{"compound": "Rb₂RhCl₄F₂", "space_group": "C2/m", "method": "r²SCAN+rVV10", "net magnetization [T]": 0.054}
{"compound": "RbMgPdCl₆", "space_group": "C2", "method": "r²SCAN+rVV10", "net magnetization [T]": 0.046}